First-principles data

* Hf3Pd4Ge2Si2 in C2/m, No. 12, Ta-for-Hf substitution (13-fold site), 1 in 9: DFT-HSE06 substitution energy 1.7 eV
* Cd2OS in I-42d, No. 122: WC calculated energy gap between occupied and unoccupied states 0.195 eV